Crystal & Space group & System & Method & Remark & Result \\
\hline
Ru2B3 & P63/mmc & Na substituting for Ru, 1 in 16 & hybrid DFT (HSE06) & - & substitution energy 5.69 eV \\
LaZnAs2 & - & film with its surfaces parallel to the (100) planes, around 8 Å in thickness, indices relative to the ordered structure's axes, outermost Zn exchanged for Mg & vdW-DF-cx & - & density of states within about 0.2 eV of the Fermi level 0.503 states/eV per atom \\
ZrSn3S7Te & P3m1 & neutral Sn vacancy (site 1 of 3), 36-atom cell & HSEsol & - & density of states within about 0.4 eV of the Fermi level 0.024 states/eV per atom \\
monoclinic tungsten diarsenide & C2/m, no. 12 & Au on the W site, 1/12 substitution & r2SCAN+SOC & doubtful: it includes the strain energy of another functional's geometry & substitution energy 1.82 eV \\
rhombohedral Sc4Rh2CuZn & R-3m, no. 166 & (10-10) face, d_slab = 5.3 Å & hybrid DFT (HSE06) & doubtful: it includes the strain energy of another functional's geometry & surface energy 1.56 J/m2 \\
tetragonal HfNbSn & I4/mmm, no. 139 & (100) face, d_slab = 8.0 Å & vdW-DF-cx & - & work function 4.01 eV \\
monoclinic RbAuSeS2 & C2/c, no. 15 & (100) face, d_slab = 12.1 Å & revTPSS & doubtful: the cells may differ in a second way, such as a distortion that only some of them made, so their differences needn't come from the stated change & electron affinity 3.15 eV \\
CdI2-type hafnium(IV) telluride & - & I on the Te site, 1/18 substitution & DFT (LDA) & doubtful: it includes the strain energy of another functional's geometry & substitution energy -0.63 eV \\
PdAuAg & - & film with its surfaces parallel to the (100) planes, around 9 Å in thickness, indices relative to the ordered structure's axes, outermost Ag exchanged for Mg & DFT (PBEsol) & - & mean distance to the nearest neighbour 2.753 Å; height between the outermost atoms 7.171 Å; distance from a replaced site to the nearest atom of the rest of the film 2.716 Å \\
monoclinic Y6SiS5 & C2/m, no. 12 & In on the Y site (site 1 of 2), 1/18 substitution & optPBE-vdW & - & density of states within about 0.4 eV of the Fermi level 0.353 states/eV per atom \\
MgZrSb & I4/mmm & (001) surface, 22.1 Å film & DFT (r2SCAN) & - & surface energy 0.57 J/m2 \\
TaPtCuZn & F-43m & (110) surface, 17.4 Å film & DFT (PBEsol) & - & work function 4.76 eV \\
tetragonal Ta5Fe & P4/mmm, no. 123 & (101) face, d_slab = 6.0 Å & DFT (r2SCAN) & - & density of states within about 0.2 eV of the Fermi level 0.956 states/eV per atom; spin polarisation near the Fermi level -8.21 %; largest spin moment on one atom 2.295 μB \\
tetragonal RhPtCu4 & P4/mmm, no. 123 & - & DFT (PBEsol) & without LO-TO splitting & top optical phonon 258 cm-1 \\
orthorhombic barium plumbate & - & N on the O site (5-fold site), 1/18 substitution & r2SCAN+rVV10 & - & net spin moment of the cell 1 μB; largest spin moment on one atom 0.847 μB \\
Hf6ZnSn2 & - & film with its surfaces parallel to the (10-10) planes, around 13 Å in thickness, indices relative to the ordered structure's axes, outermost Sn exchanged for Pb & hybrid DFT (HSE06) & - & work function 4.01 eV \\